BLYP+D3 run on NaInP (space group C2/m, No. 12), Si_{P}, substitution level 1/12 (remark: doubtful: it includes the strain energy of another functional's geometry) finished: substitution energy E_sub = 1.62 eV
PBEsol run on hexagonal Ti3Sn, Au_{Sn}, substitution level 1/6 finished: substitution energy E_sub = 0.41 eV
PBEsol run on SnTe3 (space group P4/mmm, No. 123), Bi_{Sn}, substitution level 1/8 (remark: doubtful) finished: substitution energy E_sub = 0.31 eV
PBEsol run on Ca2Mg9La (space group C2/m, No. 12), Zn_{Mg} (site 3 of 3), substitution level 1/27 finished: substitution energy E_sub = -0.16 eV
r²SCAN+SOC run on tetragonal Nb4N3, Ta_{Nb} (5-fold site), substitution level 1/20 (remark: doubtful: it includes the strain energy of another functional's geometry) finished: substitution energy E_sub = 0.14 eV
PBEsol run on cuprite (Cu2O), Ga_{Cu}, substitution level 1/16 finished: substitution energy E_sub = -0.15 eV
PBEsol run on Ca2AuAg (space group Fm-3m, No. 225), Pd_{Au}, substitution level 1/8 finished: substitution energy E_sub = 0.32 eV
HSE06 run on In4AlP3Sb2 (space group I-4m2, No. 119), Te_{Sb}, substitution level 1/6 (remark: doubtful: it includes the strain energy of another functional's geometry) finished: substitution energy E_sub = 0.56 eV
r²SCAN run on RhCo5Al6 (space group P4/mmm, No. 123), Sn_{Al} (site 1 of 3), substitution level 1/24 (remark: doubtful: the cells may be in different spin or electronic states, so their differences needn't come from the stated change) finished: substitution energy E_sub = 1.23 eV
r²SCAN+D3(BJ)-ATM run on B6C (space group R-3m, No. 166), Ga_{C}, substitution level 1/8 finished: substitution energy E_sub = 0.79 eV
PET-OMat-S (machine-learned potential) run on TaCo2Al (space group Fm-3m), Ca substituting for Ta, 1 in 8 finished: substitution energy E_sub = 1.23 eV
PBEsol run on InSb (space group P3m1, No. 156), Pd_{In}, substitution level 1/18 (remark: doubtful: it includes the strain energy of another functional's geometry) finished: substitution energy E_sub = 1.04 eV
PBEsol run on Sn4Si4C5Ge3 (space group P1, No. 1), Fe_{Si} (site 2 of 4), substitution level 1/8 finished: substitution energy E_sub = 0.70 eV
SevenNet-l3i5 (machine-learned potential) run on Sb4O5Cl2 (space group P21/c, No. 14), Te_{Cl}, substitution level 1/8 finished: substitution energy E_sub = 1.85 eV
HSE06 run on Cs2InBiI6 (space group R-3, No. 148), Pb_{Bi}, substitution level 1/4 (remark: doubtful: it includes the strain energy of another functional's geometry) finished: substitution energy E_sub = -0.22 eV
TM run on YCuAl (space group P31m, No. 157), Pb_{Al}, substitution level 1/9 (remark: doubtful: it includes the strain energy of another functional's geometry) finished: substitution energy E_sub = 0.25 eV
r²SCAN+SOC run on TaW (space group P-1, No. 2), Mo_{Ta} (site 3 of 4), substitution level 1/16 (remark: doubtful: it includes the strain energy of another functional's geometry) finished: substitution energy E_sub = -0.43 eV
PBEsol run on CoAl2 (space group P4/mmm, No. 123), Cd_{Al}, substitution level 1/16 finished: substitution energy E_sub = 1.07 eV
LDA run on Y2Rh3Au (space group R-3m, No. 166), In_{Au}, substitution level 1/4 (remark: doubtful: it includes the strain energy of another functional's geometry) finished: substitution energy E_sub = 0.18 eV
BEEF-vdW run on Ti2WCuAl8 (space group Amm2, No. 38), Ge_{Al} (next to 6 Al, 2 Cu, 2 Ti and 2 W), substitution level 1/24 (remark: doubtful: it includes the strain energy of another functional's geometry) finished: substitution energy E_sub = 0.57 eV
r²SCAN run on BaIrIn2 (space group R3m), Ge substituting for In (site 2 of 2), 1 in 16 finished: substitution energy E_sub = -0.05 eV
LDA run on wadsleyite (Mg2SiO4), C_{Si}, substitution level 1/8 (remark: doubtful: it includes the strain energy of another functional's geometry) finished: substitution energy E_sub = 6.31 eV
SCAN+rVV10 run on C14 Laves phase KAg2, Hf_{K}, substitution level 1/12 (remark: doubtful: it includes the strain energy of another functional's geometry) finished: substitution energy E_sub = 1.99 eV
PBEsol run on Hf4SnC2Bi (space group P-6m2, No. 187), Al_{Sn}, substitution level 1/4 (remark: doubtful) finished: substitution energy E_sub = 0.39 eV